Simulation summary

We ran r2SCAN+rVV10 on a neutral tellurium monovacancy (V_Te) (site 2 of 2) in a sheet of ordered MoSe1.6Te0.4 (pure-element reservoirs, 30-atom supercell) (remark: doubtful: it includes the strain energy of another functional's geometry) and found that its ΔEf is 2.4 eV.
We ran HSE06 on platinum on the niobium site (Pt_Nb) (11-fold site) in orthorhombic Nb5Si3 (Fmmm) (1/20 substitution) and found that its density of states within about 0.4 eV of the Fermi energy is 0.314 states/eV per atom.